ordered Si0.5Sn0.5(0 0 1) slab (P4322), 11.9 Å thick hydrogen-passivated film / HSE06 / theoretical band gap 1.57 eV
γ′-Co3Nb / r2SCAN+rVV10 / theoretical band gap 0.00 eV
CuRhYLa, (110) slab, ~10 Å thick, outermost La replaced by Sc / HSE06 / theoretical band gap 0.00 eV
Zn5ZrMg4 (P4/mmm) / r²SCAN / theoretical band gap 0.00 eV
alpha-cristobalite SiO2(1 0 1) slab, t_film = 12.3 Å / PBEsol+D3(BJ) / theoretical band gap 5.70 eV; vs experiment: bulk SiO2 (phase not stated): band gap = 9.0 eV (indirect)
Hf2ZrVN4 (R3m), (11-20) surface, 4.7 Å film / r²SCAN / theoretical band gap 0.00 eV
VOF(1 0 0) slab (Pnma), t_film = 10.5 Å / PBEsol / theoretical band gap 0.00 eV
Zr3Pd2Al (P4/mmm) / HSE06 / theoretical band gap 0.00 eV
CaSnO3, (110) film, about 12 Å thick (on the ordered crystal's own axes), with Ba for the outermost Ca / HSE06 (remark: doubtful: the cells may differ in a second way, such as a distortion that only some of them made, so their differences needn't come from the stated change) / theoretical band gap 3.49 eV
VNbCaO6 (Cm) / r²SCAN (remark: doubtful: the cells may differ in a second way, such as a distortion that only some of them made, so their differences needn't come from the stated change) / theoretical band gap 2.86 eV
TaMoN2 (P-3m1), (11-20) surface, 8.6 Å film / HSE06 / theoretical band gap 0.00 eV
Ni2GaGe2 (Pmmn), (100) surface, 4.0 Å film / HSE06 / theoretical band gap 0.00 eV
Co6PdNi (P3m1) / r²SCAN / theoretical band gap 0.00 eV
GeSi3C3Sn(0 1 0) slab (Amm2), t_film = 13.8 Å / HSE06 / theoretical band gap 0.00 eV
Ga3Al2As4Sb (Cm) / PBEsol / theoretical band gap 0.70 eV
Sr4CaS5 (I4/mmm), (100) surface, 8.4 Å film / HSE06 / theoretical band gap 3.09 eV